Simulation summary

compound	system	functional	remark	L-valley offset from the conduction band edge in the undoped material [eV]	change in L-valley energy upon doping, measured from the conduction band edge [eV]
In-substituted SiGe (F-43m, 3.12% In occupancy on the Si site, 7.3×10²⁰ cm⁻³)	ordered alloy, neutral dopants in a periodic supercell, undoped r2SCAN lattice parameters, without SOC	LAK on r2SCAN geometries	not checked against measurements	0.451	0.020